DFT results

rev-vdW-DF2 gives Mo(PF2)2(PF3)* on Mo(110) (remark: a ligand is bound by another atom than usual; some starts fell apart, so it may be short-lived) a shortest bond from adsorbate Mo to surface Mo of 2.47 Å, a shortest bond from adsorbate P to surface Mo of 2.32 Å, a longest F-P bond length within the adsorbate of 1.74 Å, a longest Mo-F bond length within the adsorbate of 2.39 Å and a longest Mo-P bond length within the adsorbate of 2.83 Å.